Calculated properties

amorphous In-Zn oxide (In:Zn = 1:3), O atom (of a hydroxyl; neighbours Zn at 1.96 Å (which has 4 O), Zn at 2.10 Å (5 O), Zn at 2.13 Å (4 O); H at 0.981 Å; 0.98 Å from the defect) at interstitial H (charge +1; as a hydroxyl; nearest metals Zn at 2.5 Å, Zn at 2.5 Å, Zn at 2.6 Å, Zn at 2.6 Å and Zn at 2.6 Å) by HSE06 ΔSCF on r2SCAN geometries (remark: a learned potential made the glass; includes a lasting rearrangement of the glass; without the cell's charged background, about 0.2 eV higher per unit of positive charge) -> core-level O 1s binding-energy shift (relative to its element's mean in the defect-free film) 1.53 eV
amorphous phase of In-Ga-Zn-O with 2:2:1 cation stoichiometry, O atom (neighbours Ga at 1.84 Å (which has 4 O), Ga at 1.88 Å (4 O), In at 2.14 Å (6 O)), quenched structure 8, no defects by LAK ΔSCF on r2SCAN geometries (remark: not checked against measurements; a learned potential made the glass) -> core-level O 1s binding-energy shift (relative to its element's mean in the defect-free film) 0.88 eV